Crystal	System	Functional	Result
gaseous Ni(CO)2(PF3)⁺	doublet, cation of: dicarbonyl(trifluorophosphine)nickel	ωB97X-D3(BJ)	zero-point vibrational energy (ZPVE) 0.708 eV
gaseous MoOClBr	name: bromochlorooxomolybdenum	ωB97X-D3(BJ)	zero-point vibrational energy (ZPVE) 0.138 eV
gaseous SnCl⁻	triplet, anion of: tin monochloride	ωB97X-D3(BJ)	zero-point vibrational energy (ZPVE) 0.016 eV; ω_e 261 cm^-1
gaseous Au(PF3)	name: (trifluorophosphine)gold	ωB97X-D3(BJ)	zero-point vibrational energy (ZPVE) 0.262 eV; lowest harmonic vibrational wavenumber 66 cm^-1; harmonic wavenumber of the highest-frequency mode 913 cm^-1